Computed values

CH3CH2CH2CH2 adsorbed on Si-terminated tetragonal WSi2(112)
functional: r²SCAN+rVV10//rev-vdW-DF2
remark: the same calculation in rev-vdW-DF2 missed its lab check
formation energy relative to CH4(g) and H2(g): 1.44 eV

N_O defect in melt-quenched amorphous InGaZnO4 (quench rate: 270 K/ps), O position, pre-defect bond distances (Å): 1.88 (Ga), 2.08 (In), 2.28 (Zn), 2.36 (In), E_C − E_F = 0, ref. ½N2 and ½O2
functional: HISS
remark: a learned potential made the glass; not checked against measurements, and a related check on crystals missed; a single hole may be bound too weakly; one site in one model
formation energy in charge state 0: 4.76 eV

N on O's site in amorphous In-Ga-Zn oxide (In:Ga:Zn = 2:2:1), at an O site originally bonded to Ga at 1.83 Å, Zn at 1.99 Å, In at 2.18 Å, Fermi level at the conduction band minimum, against ½N2 and ½O2
functional: HSE06
remark: a learned potential made the glass; not checked against measurements, and a related check on crystals missed; one site in one model
formation energy in charge state +1: 5.67 eV
formation energy in charge state -1: 4.09 eV

CH3C(CH)O on the (111) surface of iridium
functional: RPBE//rev-vdW-DF2
remark: the same calculation in rev-vdW-DF2 missed its lab check
ΔE_form with CH4, H2O and H2 gases as the energy reference: 3.47 eV

O interstitial in amorphous In-Ga-Zn-O (In:Ga:Zn = 2:1:1), at a site where it rests at charge 0 as a peroxide ion, with O bonded to In at 2.25 Å, In at 2.27 Å, In at 2.28 Å, and O bonded to In at 2.15 Å, In at 2.59 Å, Fermi level at the conduction band minimum, against ½O2
functional: HISS
remark: a learned potential made the glass; not checked against measurements, and a related check on crystals missed; a single hole may be bound too weakly; one site in one model; a lower form of another sort isn't counted
formation energy in charge state -1: -0.47 eV

an O vacancy near the interface of HfO2/SiO2 on Si(001), 0.1 Å into the amorphous HfO2 from interface 2, the first interface of SiO2 with HfO2, at a site bonded to 2 Hf + 1 Si, Fermi level at the VBM of Si, against O2 molecules
functional: r2SCAN
remark: one site in one model; the defect moves or rebonds away from this site; not checked against measurements
defect formation energy in charge state +1: 6.26 eV

SiI2OH adsorbed on Mo/Si-terminated tetragonal MoSi2(110)
functional: RPBE//rev-vdW-DF2
remark: the same calculation in rev-vdW-DF2 missed its lab check
ΔE_form (ref. H2O(g), SiH4(g), HI(g), H2(g)): -3.26 eV

Rh(CH3C(O)CHC(CH2)O)(C2H4)2 adsorbed on Rh(111) precovered with 23.5 B per nm², surface cell area 1.57 nm²
functional: RPBE//rev-vdW-DF2
remark: the same calculation in rev-vdW-DF2 missed its lab check on clean surfaces; the surface itself rearranges; the layer rearranges into a lower form than its reference; the search may have missed a lower arrangement of the layer
formation energy w.r.t. Rh(s) + CH4(g) + H2O(g) + H2(g): 10.48 eV

ScCl2* on ScSi(010) (Sc/Si termination, cell with c < a < b)
functional: rev-vdW-DF2
remark: this method missed its lab check
formation energy, ΔE_form, using solid Sc, HCl gas and H2 gas as references: -5.11 eV

adsorbed SiH2I on the Ni/Si-terminated (111) surface of NiSi at a cyclopentadienyl precoverage of 1.9 nm⁻², surface cell area 1.54 nm²
functional: RPBE//rev-vdW-DF2
remark: the same calculation in rev-vdW-DF2 missed its lab check on clean surfaces
ΔE_form with SiH4, HI and H2 gases as the energy reference: -1.15 eV

CHC(C)OH on the (111) surface of copper
functional: RPBE//rev-vdW-DF2
remark: the same calculation in rev-vdW-DF2 missed its lab check
ΔE_form with CH4, H2O and H2 gases as the energy reference: 7.27 eV

Mo((CH3)3CN)2(C2H4)Cl adsorbed on Mo(110)
functional: RPBE//rev-vdW-DF2
remark: the same calculation in rev-vdW-DF2 missed its lab check; some starts fell apart, so it may be short-lived
reaction energy of formation from solid molybdenum and the gases CH4, NH3, HCl and H2: 7.87 eV

CH3CH(CH3)NCHCHNC(CH3)CH3 on Al/Co-terminated CoAl(110)
functional: RPBE//rev-vdW-DF2
remark: the same calculation in rev-vdW-DF2 missed its lab check
ΔE_form with CH4, NH3 and H2 gases as the energy reference: 9.31 eV

O_i defect in amorphous Ga-Zn oxide, cation ratio Ga:Zn = 2:1, at a site where it rests at charge 0 as a peroxide ion, with O bonded to Ga at 1.92 Å, Zn at 1.96 Å, and O bonded to Ga at 1.87 Å, Fermi level at the conduction band minimum, against ½O2
functional: HSE06
remark: a learned potential made the glass; not checked against measurements, and a related check on crystals missed; a single hole may be bound too weakly; one site in one model; a lower form of another sort isn't counted
formation energy in charge state -1: -0.32 eV

Mo vacancy near the interface of h-BN on monolayer MoS2, 3.1 Å into the monolayer MoS2 from interface 2, at a site bonded to 6 S, Fermi level at the VBM of monolayer MoS2, against bcc Mo
functional: r²SCAN+rVV10
remark: one site in one model; not converged with the cell's size; a broken-symmetry spin state; not checked against measurements
defect formation energy in charge state +2: 7.68 eV
defect formation energy in charge state 0: 7.53 eV

CH3CO on the Si-terminated (111) surface of CoSi2
functional: r²SCAN+rVV10//rev-vdW-DF2
remark: the same calculation in rev-vdW-DF2 missed its lab check
ΔE_form with CH4, H2O and H2 gases as the energy reference: 1.72 eV

Ta(CH3)Cl on the Si-terminated (10-12) surface of TaSi2
functional: optB88-vdW//rev-vdW-DF2
remark: the same calculation in rev-vdW-DF2 missed its lab check
formation energy w.r.t. Ta(s) + CH4(g) + HCl(g) + H2(g): -1.21 eV

adsorbed cyclo-C(CH2)CCHCHCH on the (111) surface of platinum
functional: RPBE//rev-vdW-DF2
remark: the same calculation in rev-vdW-DF2 missed its lab check
formation energy relative to CH4(g) and H2(g): 8.14 eV

Rh(CH3CH(CH2)CH3)(CO)2 on Al/Rh-terminated RhAl(110)
functional: rev-vdW-DF2
remark: this method missed its lab check
formation energy w.r.t. Rh(s) + CH4(g) + H2O(g) + H2(g): 4.77 eV

Cl interstitial in amorphous In-Ga-Zn-O (In:Ga:Zn = 1:1:2), at a site where it rests at charge -1 as a chloride ion, with Cl bonded to Zn at 2.46 Å, Zn at 2.56 Å, Zn at 2.61 Å, In at 2.72 Å, Fermi level at the conduction band minimum, against ½Cl2
functional: HSE06 (relaxed in HSE06)
remark: a learned potential made the glass; not checked against measurements; one site in one model
formation energy in charge state -1: -0.82 eV

F_O in amorphous In-Ga-Zn-O (In:Ga:Zn = 1:2:1), O site, host distances d(O–Ga) = 1.84, 1.93 Å, d(O–In) = 2.10 Å, d(O–Zn) = 2.30 Å, E_F = E_CBM, μ = ½E(F2) and ½E(O2)
functional: r2SCAN
remark: a learned potential made the glass; not checked against measurements; one site in one model; in a larger cell the conduction band may take its electrons
formation energy in charge state -1: 0.44 eV

self-trapped holes (a peroxide at charge +2) in amorphous In-Ga-Zn oxide (In:Ga:Zn = 3:1:2), on atoms within a few Å of an O site at the top of the valence band, originally bonded to Zn at 1.95 Å, Zn at 2.00 Å, In at 2.08 Å, Zn at 2.39 Å, Fermi level at the conduction band minimum, against the perfect film
functional: HISS
remark: a learned potential made the glass; not checked against measurements, and a related check on crystals missed; a single hole may be bound too weakly; one site in one model
formation energy in charge state +1: 2.33 eV

Ta(HBr)NBr adsorbed on N-terminated ε-TaN(10-11)
functional: optB88-vdW//rev-vdW-DF2
remark: the same calculation in rev-vdW-DF2 missed its lab check; some starts fell apart, so it may be short-lived
formation energy w.r.t. Ta(s) + HBr(g) + NH3(g) + H2(g): -3.85 eV

Mo(NH)F4 adsorbed on the Mo/N-terminated (001) surface of β-Mo2N
functional: rev-vdW-DF2
remark: this method missed its lab check
formation energy w.r.t. Mo(s) + HF(g) + NH3(g) + H2(g): -5.75 eV